Calculated properties

Compound  Space group  Case  Theory  Remark  Result
MgAgO2  Cmmm  -  MS0  -  formation energy -1.5 eV per atom
Al4CuNiW2  Pmmm  -  DFT-PBEsol  -  cell volume per atom 14 Å³ per atom
In5Ga3P5Sb3  P1  Ru substituting for Ga (site 2 of 3), 1 in 6  r2SCAN+D3(BJ)  -  substitution energy 1.8 eV
Ga8As3Sb5  Amm2  -  DFT (r2SCAN)  -  cell length a 4.221 Å; lattice constant b 8.443 Å; cell length c 23.76 Å
Zn2Pd3O8  C2/m  neutral Zn-on-Pd antisite (site 1 of 2), relative to the pure elements, supercell of 26 atoms  DFT (r2SCAN)  -  formation energy E_f -0.2 eV
PbTe3(100) slab  P4/nmm  t_film = 13.4 Å  optPBE-vdW  doubtful: the reference from which the result counts may be unsound  surface energy σ 0.3 J/m^2
CoRh2Hf  P4/mmm  neutral Rh-on-Hf antisite, supercell of 32 atoms  r2SCAN+rVV10  -  DOS within ~0.4 eV of EF 0.656 states/eV per atom; spin polarization P close to the Fermi level -34.59 %; total magnetization of the cell 21.84 μB; maximum spin magnetic moment on a single atom 2.158 μB
DyLiSe2(11-20) slab  R-3m  t_film = 4.0 Å  PBEsol+SOC  -  surface energy σ 0.7 J/m^2
PtNiNa4Se4  Cm  -  DFT (r2SCAN)  -  isotropic shear modulus μ (Hill approximation) 15.73 GPa; polycrystalline Young's modulus (Hill) 41.47 GPa; max. Γ phonon freq. (computed cell) 274.7 1/cm; ΔE_mix vs. Cmc21 Na2PtSe2 and Cmc21 Na2NiSe2 5.991 meV per atom; Poisson's ratio from the Hill-averaged bulk and shear moduli 0.318; longitudinal acoustic velocity (polycrystalline average) 3.434 km/s
CuPtCeLaMg4  Amm2  -  DFT-PBEsol  -  DOS within ~0.4 eV of EF 1.562 states/eV per atom; spin polarization P close to the Fermi level 40.54 %; maximum spin magnetic moment on a single atom 0.656 μB; ΔE_mix vs. Amm2 Mg4La2PtCu and Amm2 Mg4Ce2PtCu -3.940 meV per atom
ZrTi5C6  P-3m1  -  hybrid DFT (HSE06)  -  DOS within ~0.4 eV of EF 0.104 states/eV per atom
Ta3NbW4  Pmmm  -  rev-vdW-DF2  doubtful: it includes the strain energy of another functional's geometry  formation energy -0.1 eV per atom
ZrGe2O6  P-31m  -  hybrid DFT (HSE06)  -  theoretical E_gap 5.4 eV
TaRb3Se2Po2(110) slab  Fmm2  t_film = 8.5 Å  SCAN+rVV10  -  ionization potential (IP) 5.0 eV
Ti3VC2P2  P3m1  Nb substituting for V, 1 in 4  r2SCAN+rVV10  -  substitution energy -0.1 eV
Ti4Mo2Ge5  C2/c  Pb substituting for Ge (next to 2 Ge, 4 Mo and 5 Ti), 1 in 20  hybrid DFT (HSE06)  -  DOS within ~0.4 eV of EF 0.425 states/eV per atom